Compound; Case; Functional; Remark; Result
gaseous SiEtCl2⁻; singlet, anion of: dichloro(ethyl)silicon; ωB97X-D3(BJ); -; "Si–C interatomic distance (central atom to ligand) 1.930 Å; Si–Cl interatomic distance (central atom to ligand) 2.218 Å; bond angle ∠(C–Si–Cl) 97 °; Cl–Si–Cl interatomic angle 98 °"
amorphous form of InGaZnO₄; "H atom (neighbours Zn at 1.68 Å (which has 4 O), Zn at 1.79 Å (4 O), In at 2.16 Å (5 O); nearest O at 2.40 and 2.45 Å) at interstitial H (charge -1; as H on metal; nearest metals Zn at 1.7 Å, Zn at 1.8 Å, In at 2.2 Å, Zn at 2.5 Å and In at 3.2 Å)"; r²SCAN; "such values missed their lab check, which had only other elements; a learned potential made the glass; usually not the lowest form at this charge"; "²H quadrupole coupling constant C_Q 0.029 MHz; electric-field-gradient (EFG) asymmetry η 0.89"
clean Ru(0001) surface; reaction HBpin → B(pin)* + H* (HBpin = pinacolborane), at a gas pressure of 10 Pa, in a 1.01 nm² simulation cell; transition-state theory on rev-vdW-DF2//r²SCAN+rVV10; "this method missed its lab check on sticking probabilities; a higher saddle may lie on the way; assumes that the H is carried off"; "log10(r_net / s⁻¹) per site at 150 °C, competing reactions neglected 4.4; log10(r_net / s⁻¹) per site at 250 °C, competing reactions neglected 4.3; log10(r_net / s⁻¹) per site at 350 °C, competing reactions neglected 4.3; log10(r_net / s⁻¹) per site at 450 °C, competing reactions neglected 4.2"
amorphous In-Ga-Zn oxide (In:Ga:Zn = 2:1:2); "O atom (neighbours Zn at 2.03 Å (which has 4 O), In at 2.09 Å (5 O), In at 2.12 Å (5 O), In at 2.34 Å (6 O); 2.43 Å from the defect) at an O vacancy (charge +2; the missing O was bonded to 2 In and 2 Zn; nearest metals In at 2.4 Å, Zn at 2.7 Å, In at 2.8 Å, Zn at 3.2 Å and In at 3.6 Å), 1 eV broadening, energy scale calibrated to ZnO's measured peak"; r²SCAN with half a core hole; "not checked against measurements; a learned potential made the glass; includes a lasting rearrangement of the glass"; "oxygen K-edge photoabsorption cross section at peak 1 of 3 1.14 Mb; oxygen K-edge photoabsorption cross section at peak 2 of 3 1.04 Mb; O K-edge XANES peak cross-section (peak 3 of 3) 0.46 Mb"
clean W(110) surface; "I atom (bonded to Hf, and to W of the surface; one of 2 alike) of intact adsorbed HfI4, surface coverage 0.88 nm⁻²"; r²SCAN+rVV10; partly dissociated, with a bond stretched by over 18%; "I–Hf bond length 2.86 Å; adsorbate–substrate bond distance d(I–W) 2.90 Å; height relative to the topmost heavy atom of the surface before adsorption 2.9 Å"
diffusion of the Ni vacancy along the coincidence interface of NiAl(110) with Ru(0001); domain matching at 8:15 surface unit cells, 30° twist, Ru carrying strains of -0.2% and -2.2%; RPBE; "the same calculation in r2SCAN missed its lab check; an idealized interface"; point-defect segregation energy from bulk NiAl (negative if exothermic) -0.35 eV
Pt(111) + 0.9 Cl nm⁻² (terrace); etch step *PtCl3 + *Cl → PtCl4(g) (the Pt is an adatom, and takes Cl from the terrace), A = 1.07 nm² per surface cell; transition-state theory on RPBE//r²SCAN+rVV10; "not checked against measurements; its electronic state is in doubt; the products lie above the transition state"; "log10 of the rate coefficient for barrier crossing in s⁻¹ at 25 °C 3.2; log10 of the rate coefficient for barrier crossing in s⁻¹ at 250 °C 7.3; log10 of the rate coefficient for barrier crossing in s⁻¹ at 600 °C 9.4"
reaction 2 Ir(EtCp)(cod)(g) + 9 Al(N(CH3)2)3(g) → Ir2Al9(s) + 27 CH3NCH2(g) + 15 C2H4(g) + 9/2 H2(g); cod: 1,5-cyclooctadiene; r²SCAN+rVV10//rev-vdW-DF2; this method missed its lab check, putting depositions too far uphill; "electronic reaction energy ΔE_r 41.59 eV; ΔG_rxn (200 °C, each gas at 1 bar) 9.52 eV; ΔG_rxn (300 °C, each gas at 1 bar) 3.70 eV; ΔG_rxn (400 °C, each gas at 1 bar) -2.12 eV"
reaction Rh(Me-amd)(CO)* → Rh(Me-amd)* + CO* on Al/Rh-terminated RhAl(110); Me-amd: N,N'-dimethylacetamidinate; rev-vdW-DF2; this method puts whole depositions too far uphill; reaction energy for separately adsorbed reactants and products 0.62 eV
the gas-phase dissociative ionization e⁻ + BClBr → BBr + Cl⁺ + 2 e⁻; -; CCSD(T)//ωB97X-D3(BJ); not checked against measurements; reaction threshold energy from thermochemistry at 0 K 16.30 eV
gaseous CClI2⁻; singlet, anion of: chlorodiiodomethyl radical; ωB97X-D3(BJ); -; "vibrational wavenumber in the harmonic approximation (mode 1 out of 6, lowest first) 106 1/cm; vibrational wavenumber in the harmonic approximation (mode 2 out of 6, lowest first) 156 1/cm; vibrational wavenumber in the harmonic approximation (mode 3 out of 6, lowest first) 211 1/cm; vibrational wavenumber in the harmonic approximation (mode 4 out of 6, lowest first) 438 1/cm; vibrational wavenumber in the harmonic approximation (mode 5 out of 6, lowest first) 499 1/cm; vibrational wavenumber in the harmonic approximation (mode 6 out of 6, lowest first) 590 1/cm"
the gas-phase dissociation B(CF3)2⁻ → B(CF3)⁻ + CF3; -; ωB97M-V//ωB97X-D3(BJ); "not checked against measurements; a ground state's spin is unsure"; dissociation energy D_0 4.34 eV